Hg2BeSTe2 (space group I-4m2) by PET-MAD-S 1.6 (machine-learned potential) -> elastic constant C44 28.34 GPa, Poisson's ratio (Hill average) 0.321, longitudinal speed of sound in a polycrystal 3.323 km/s, transverse speed of sound in a polycrystal 1.706 km/s, elastic Debye temperature 188.0 K
SbAs3Se6 (space group P2_1/m), -0.8% uniaxial strain parallel to [100] by LDA -> computed band gap 0.4 eV